optB88-vdW run on ordered Ba0.5Ca1.5La [P4/mmm, No. 123] finished: calculated VBM–CBM gap = 0.00 eV
r²SCAN+rVV10 run on TaMn3S8 [R-3m, No. 166] finished: average DOS within approximately ±0.4 eV of the Fermi level = 0.372 states/eV per atom, spin polarisation near the Fermi level = 49.32 %, highest zone-center phonon frequency of the computed cell = 381.4 cm^-1, maximum site-projected spin moment = 3.322 μ_B
PBEsol run on MgVCl6 [R-3, No. 148] finished: atomic volume = 21.3 Å³/atom
rVV10 run on GaAl3N3Bi [P3m1] finished: atomic volume = 15.4 Å³/atom
PBEsol run on RbMgTlF4 [I4mm] finished: static dielectric constant ε0 = 15.6
PBEsol run on Ti3W3Ge2Si [P-62m, No. 189] finished: Debye temperature derived from elastic moduli = 387.2 K
AM05 run on Zn2Mg2SeTe3 [R3m, No. 160], uniaxial [11-20] strain of +2% finished: strain energy = 2.074 meV atom⁻¹, uniaxial normal stress (compression negative) = 1.018 GPa
PET-MAD-S 1.6+D3(BJ) (machine-learned potential) run on AcGaF6 [R-3m], at 4 GPa finished: atomic volume = 12.1 Å³/atom